DFT results

crystal & system & theory & remark & result \\
\hline
amorphous HfO$_{2}$ film surface with an areal OH density of 6.7/nm² & reaction O-H* + HfCp(OMe)3 → O-Hf(OMe)3* + CpH (HfCp(OMe)3 = (cyclopentadienyl)trimethoxohafnium) at a full inhibitor layer of bis(dimethylamino)dimethylsilane (bound by SiMe2(NMe2)2 + H* → SiC4H12N* + C2H7N; 1.7 per nm²), 1.19 nm² of surface per supercell & r2SCAN+rVV10 & not checked against measurements; one patch of a glass that a learned potential made & transition-state energy (relative to the separated reactants) 0.11 eV; activation barrier (from the adsorbed state) 0.96 eV; shift of the transition-state energy by the inhibitor (inhibited less uninhibited surface, each at its best site) 1.77 eV; reaction energy (from the separated reactants to the adsorbed products) -1.78 eV; reaction energy (from the separated reactants to the separated products) -1.36 eV \\
amorphous Si$_{3}$N$_{4}$, surface groups: 4.3 NH$_{2}$/nm² + 4.3 NH/nm² & reaction [CH3O3S]* + Mo(CO)6 → [CH3O3S]Mo(CO)5* + CO at a full inhibitor layer of methanesulfonic acid (bound by MeSO3H + NH2* → CH3SO3* + NH3; 3.4 per nm²), less one molecule per cell,, 1.16 nm² of surface per supercell & ωB97M-V//r2SCAN+rVV10 & not checked against measurements; its edge-sharing tetrahedra may be unusually reactive; one patch of a glass that a learned potential made; the slab has a lower form & transition-state energy (relative to the separated reactants) 0.80 eV; activation barrier (from the adsorbed state) 1.56 eV; reaction energy (from the separated reactants to the adsorbed products) 0.48 eV; reaction energy (from the separated reactants to the separated products) 0.49 eV \\
bare W(110) surface & reaction [C2H5O]* + Mo(CO)6 → [C2H5O]Mo(CO)5* + CO at a full inhibitor layer of ethanol (bound by EtOH → C2H5O* + ½ H2; 6.7 per nm²), less one molecule per cell,, 1.48 nm² of surface per supercell & rev-vdW-DF2//r2SCAN+rVV10 & not checked against measurements; from a constrained structure, not a true saddle; the reference layer relaxed to a lower form & transition-state energy (relative to the separated reactants) 3.82 eV; activation barrier (from the adsorbed state) 4.08 eV \\
bare Cu(111) surface & reaction [CO2]H* + RuO4 → [CO2]ORuO2(OH)* at a full inhibitor layer of HCOOH (bound by HCOOH → CHO2* + ½ H2; 6.7 per nm²), 1.48 nm² of surface per supercell & optB88-vdW//r2SCAN+rVV10 & not checked against measurements & transition-state energy (relative to the separated reactants) -0.06 eV; activation barrier (from the adsorbed state) 1.04 eV; reaction energy (from the separated reactants to the adsorbed products) -1.27 eV \\
amorphous Al$_{2}$O$_{3}$ film surface with an areal OH density of 7.2/nm² & reaction O-H* + AlMe3 → O-AlMe2* + CH4 (AlMe3 = trimethylaluminium) at a full inhibitor layer of (dimethylamino)trimethylsilane (bound by SiMe3(NMe2) + H* → SiC3H9* + C2H7N; 2.7 per nm²), less one molecule per cell,, 1.11 nm² of surface per supercell & rev-vdW-DF2//r2SCAN+rVV10 & not checked against measurements; one patch of a glass that a learned potential made; the slab has a lower form & transition-state energy (relative to the separated reactants) -1.39 eV; activation barrier (from the adsorbed state) 0.18 eV; shift of the transition-state energy by the inhibitor (inhibited less uninhibited surface, each at its best site) -0.08 eV; reaction energy (from the separated reactants to the adsorbed products) -3.40 eV; reaction energy (from the separated reactants to the separated products) -3.16 eV \\
amorphous SiO2 with 4.1 OH per nm² & reaction O-H* + Ru(tmm)(CO)3 → O-Ru(CO)3(tmm·H)* (Ru(tmm)(CO)3 = tricarbonyl(trimethylenemethane)ruthenium) at a full inhibitor layer of butanoic acid (bound by nPrCOOH + OH* → C4H7O2* + H2O; 3.4 per nm²), less one molecule per cell,, 1.45 nm² cell & HSE06-D3(BJ)//r2SCAN+rVV10 & not checked against measurements; an unconfirmed saddle; one patch of a glass that a learned potential made; the slab has a lower form & transition-state energy (relative to the separated reactants) 0.42 eV; activation barrier (from the adsorbed state) 1.04 eV; shift of the transition-state energy by the inhibitor (inhibited less uninhibited surface, each at its best site) 0.30 eV \\
Ru(0001), with a full layer of H in fcc hollows & reaction HfCp(NMe2)3 → Hf(C5H5)(NMe2)2* + NMe2* (HfCp(NMe2)3 = (cyclopentadienyl)tris(dimethylamido)hafnium), 1.01 nm² cell & r2SCAN+rVV10 & this method missed its lab check on barriers; a lower path may exist; crowded by its periodic images & transition-state energy (relative to the separated reactants) 1.04 eV \\
Si-rich a-SiN:H with 13 at.% H (Si$_{52}$N$_{56}$H$_{16}$ model) & reaction Si-H + H2O → Si-OH + H2 of one molecule with one Si-H bond, at one 1.49 Å bond picked as typical, with the attacked Si bonded to 1 H, 1 N and 2 Si, and the leaving H to 1 Si & PBE0-D3(BJ) on r2SCAN+rVV10 geometries & barely checked against measurements; the glass is a bond-switching model; probably about 0.2 eV too low, to judge by coupled cluster on molecules & transition-state energy (relative to the free gas and the empty glass) 1.53 eV; activation barrier (from the molecule's lowest state beside the bond) 2.23 eV \\
B-doped silica glass with B/Si = 4/15 (simulated as Si$_{30}$B$_{8}$O$_{72}$) & reaction B-O + HF → B-F + H-O of one molecule with one B-O bond, attack on B in one BO3 unit, breaking a representative 1.36 Å bond to the O that bridges 1 B and 1 Si at 125° & PBE0-D3(BJ) on r2SCAN+rVV10 geometries & barely checked against measurements; the glass is a bond-switching model; probably about 0.2 eV too low, to judge by coupled cluster on molecules; the attacked bond doesn't fully break & transition-state energy (relative to the free gas and the empty glass) 0.76 eV; activation barrier (from the molecule's lowest state beside the bond) 1.14 eV \\
Cu$_{2}$O(100) with 5.6×10¹⁴ cm⁻² bridging OH (copper native oxide model) & reaction Hf(NMe2)4 → Hf(NMe2)3* + NMe2* (Hf(NMe2)4 = tetrakis(dimethylamido)hafnium) at a full inhibitor layer of 3-hexyne (bound by hexyne + H* → C6H11*; 2.8 per nm²), 1.43 nm² of surface per supercell & optB88-vdW//r2SCAN+rVV10 & not checked against measurements; a higher saddle may lie on the way; an unconfirmed saddle & transition-state energy (relative to the separated reactants) 1.63 eV; activation barrier (from the adsorbed state) 2.41 eV \\
hydroxylated m-ZrO$_{2}$($\bar{1}$11) with 4.5 × 10¹⁴ bridging OH/cm² & reaction [C5H13O2Si]* + Ru(EtCp)2 → EtCp* + [C5H13O2Si]Ru(EtCp)* (Ru(EtCp)2 = bis(ethylcyclopentadienyl)ruthenium) at a full inhibitor layer of trimethoxy(propyl)silane (bound by Si(nPr)(OMe)3 + H* → SiC5H13O2* + CH4O; 2.3 per nm²), 1.33 nm² of surface per supercell & optB88-vdW//r2SCAN+rVV10 & not checked against measurements; from a constrained structure, not a true saddle & transition-state energy (relative to the separated reactants) 4.39 eV; activation barrier (from the adsorbed state) 5.21 eV \\
H-terminated Si(100)-(2×1) with one H per dimer atom & reaction Si-H* + Ir(acac)3 → Si-Ir(acac)2* + Hacac (ligand exchange on a hydrogen-ended surface), slab model with a 1.18 nm² lateral cell & RPBE//r2SCAN+rVV10 & not checked against measurements; a structure isn't fully relaxed; crowded by its periodic images & transition-state energy (relative to the separated reactants) 2.96 eV \\
amorphous-phase Si$_{4}$O$_{5}$N$_{2}$ & reaction Si-O + HF → Si-F + H-O of one molecule with one Si-O bond, one representative site, d(Si–O) = 1.59 Å, ∠Si–O–Si = 128°, attacked Si bound to 4 O, leaving O to 2 Si & r2SCAN+rVV10 & barely checked against measurements; a learned potential made the glass; probably about 0.2 eV too low, to judge by coupled cluster on molecules; the attacked bond doesn't fully break; a higher saddle may lie on the way & transition-state energy (relative to the free gas and the empty glass) 1.10 eV; activation barrier (from the molecule's lowest state beside the bond) 1.53 eV \\
bare Pt(111) surface & reaction [C2H3O2]* + MoCl5 → Cl* + [C2H3O2]MoCl4* at a full inhibitor layer of acetic acid (bound by AcOH → C2H3O2* + ½ H2; 7.2 per nm²), less one molecule per cell,, 1.67 nm² of surface per supercell & rev-vdW-DF2//r2SCAN+rVV10 & not checked against measurements & transition-state energy (relative to the separated reactants) -0.31 eV \\
bare Mo(110) surface & reaction [C4H9S]* + Ru(EtCp)2 → EtCp* + [C4H9S]Ru(EtCp) (Ru(EtCp)2 = bis(ethylcyclopentadienyl)ruthenium) at a full inhibitor layer of butanethiol (bound by BuSH → C4H9S* + ½ H2; 5.9 per nm²), less one molecule per cell,, 1.54 nm² of surface per supercell & rev-vdW-DF2//r2SCAN+rVV10 & not checked against measurements; a structure isn't fully relaxed; from a constrained structure, not a true saddle & transition-state energy (relative to the separated reactants) 4.71 eV; activation barrier (from the adsorbed state) 5.32 eV \\
amorphous-phase Na$_{2}$Si$_{2}$O$_{5}$ & reaction Si-O + H2O → Si-OH + H-O of one molecule with one Si-O bond, lowest of all such bonds tested & rev-vdW-DF2 on r2SCAN+rVV10 geometries & barely checked against measurements; a learned potential made the glass; probably about 0.2 eV too low, to judge by coupled cluster on molecules; the search is unsure in glasses with a metal; the attacked bond doesn't fully break & transition-state energy (relative to the free gas and the empty glass) 0.13 eV \\